First-principles data

YSc4In3N8 (Pm, No. 6), ε_biax = +2% in the (001) plane by PBEsol → maximum distance from In to its first-shell neighbors 2.454 angstrom, strain perpendicular to the (001) plane -1.069 %
LaCu2InO4 (C2/m, No. 12), ε_biax = -2% in the (001) plane by PBE → maximum distance from In to its first-shell neighbors 2.257 angstrom, strain perpendicular to the (001) plane 2.408 %
InGaAlAs3 (Imm2, No. 44), [010] axis strained uniaxially by -1% by PBE → maximum distance from In to its first-shell neighbors 2.642 angstrom, avg. transverse strain εT 0.249 %
In3GaPAs3 (Pmm2, No. 25), ε_biax = -3% in the (001) plane by PBEsol → maximum distance from In to its first-shell neighbors 2.616 angstrom, strain perpendicular to the (001) plane 3.117 %
Y2ScInN4 (C2/m, No. 12), [001] axis strained uniaxially by +1.2% by PBEsol → maximum distance from In to its first-shell neighbors 2.434 angstrom, avg. transverse strain εT -0.284 %
Mg3In3Si2 (Pm, No. 6), ε_biax = -3.6% in the (001) plane by PBE (remark: doubtful) → maximum distance from In to its first-shell neighbors 3.624 angstrom